We ran rev-vdW-DF2 on Ge2SeTe (P21/m) (+3.6% shear strain between [010] and [100]) and found that its energy relative to the unstrained cell is 5.444 meV/atom and its shear stress is 1.899 GPa.
We ran GGA-PBEsol on the Co-Pd compound Co3Pd (Imm2) (-3.6% biaxial strain in the (010) plane) (remark: doubtful) and found that its energy relative to the unstrained cell is 50.92 meV/atom.
When the barium yttrium tantalum fluoride Ba2YTaF12 (C222) (-2% uniaxial strain along [010]) is calculated with GGA-PBEsol, the energy relative to the unstrained cell is 0.812 meV/atom and the uniaxial stress, positive in tension is -0.739 GPa.
When InAl3O6 (Cm) (+2.4% biaxial strain in the (010) plane) is calculated with MACE-MPA-0 (machine-learned potential), the energy relative to the unstrained cell is 12.61 meV/atom and the mean in-plane stress, positive in tension is 7.507 GPa.